DFT results

According to vdW-DF2, Ba2Mg [No. 139] has a formation energy of -0.06 eV per atom.
At the PBEsol level, WAu [No. 67] (remark: without LO-TO splitting) shows a highest zone-center phonon frequency of 187 cm⁻¹.
According to MACE-MPA-0 (machine-learned potential), HInS2 [No. 160] has a volume of 21.8 Å³ per atom.
According to HSE06, Ca4TeO3 [No. 221] (remark: doubtful: it includes the strain energy of another functional's geometry) has a formation energy of -2.02 eV per atom.
At the HSE06 level, ordered PbGe0.25Sn0.75 [No. 8] shows a lowest optical phonon at the zone centre (negative if imaginary) of 16.87 cm⁻¹.
According to r2SCAN-L, 1T-TaS2 [No. 164] has a calculated band gap of 0.00 eV.
According to HSE06, La3In2Ga [No. 164] has a bulk modulus of 53 GPa.
According to PBEsol, AgAuS2 [C2/m] has a formation energy of -0.08 eV per atom.
At the SCAN+rVV10 level, Mg4RhPd [No. 123] shows a formation energy of -0.54 eV per atom.
According to r2SCAN, Sr3SnSe4 [No. 65] has a transverse speed of sound in a polycrystal of 2.435 km/s and an elastic Debye temperature of 258.2 K.
According to HSE06, Al2S3 [No. 167] (4 GPa) has a calculated smallest direct gap of 3.761 eV. As measured, Al2S3 (P61) at ambient pressure has a band gap of 4.1 eV.
According to PBEsol, Rb3AgI2 [No. 71] has a calculated smallest direct gap of 2.197 eV.